According to r2SCAN+rVV10, Cu2MgGeTe4 (#121) has a lattice thermal conductivity along the a axis at 300 K from the Boltzmann transport equation with r2SCAN of 6.68 W/(m·K), a lattice thermal conductivity along the b axis at 300 K (BTE, r2SCAN) of 6.68 W/(m·K), a c-axis κ_lat at 300 K from first-principles Boltzmann transport (r²SCAN) of 5.22 W/(m·K), a κ-weighted median phonon MFP (r2SCAN, BTE, 300 K) of 93.8 nm, a r2SCAN-BTE orientationally averaged lattice thermal conductivity at 300 K in the isotopically pure limit of 6.31 W/(m·K) and a Γ_4ph/Γ_total of heat-carrying phonons at 300 K (r2SCAN, BTE) of 18.0 %.

At the PBEsol level, Ti5Al2C3 MAX phase shows a 300 K nanowire resistivity for a square cross section 8 nm on a side of 19.8 uOhm cm.

According to Boltzmann equation in r2SCAN+U, Mn3WO6 (R-3) (remark: without scattering by spins) has a r2SCAN+U anisotropy ratio (max/min) of the lattice thermal conductivity at 300 K of 1.15, a lattice thermal conductivity along the least conductive direction at 300 K (r2SCAN+U) of 1.86 W/(m·K) and a directionally averaged κ_L at 300 K (BTE, r2SCAN+U) of 2.05 W/(m·K).

According to DD-r2SCANH with spin-orbit coupling, CuPt-ordered GaAlAs2 has a calculated band gap of 1.8 eV.